Computed values

CuCdO2 (C2/m, #12) by r²SCANh → calculated minimum direct band gap 1.97 eV, mass density 7.31 g/cm^3, signed distance to the hull of all other phases (positive above) 50 meV atom⁻¹
NiZr2O5 (Pnma, #62) by r²SCAN+U → calculated band gap 3.29 eV
Mo5N6 (P6_322, #182) by r2SCAN → total magnetic moment per atom 0.00 μ_B/atom
Cr2SbO6 (P42/mnm) by r²SCAN+U → energy by which the lowest altermagnetic ordering is favored over its best non-AM competitor -84.9 meV per magnetic atom
InWO3 (C2/c) by r2SCAN → E_form -1.83 eV atom⁻¹
Sc2Mo3Mn4Al3C6 (P-62m) by r2SCAN → E_form -0.31 eV atom⁻¹
ZnPdScF7 (P1) by r2SCAN → calculated minimum direct band gap 1.07 eV
CaPd5C3 (P3, #143) by r2SCAN (remark: the magnetic order is undecided) → largest local moment 0.14 Bohr magnetons, magnetization 0.02 T, abs((N_↑ − N_↓)/(N_↑ + N_↓)) at E_F 19 %, FM stabilisation energy against the most favourable competing order 1 meV per magnetic atom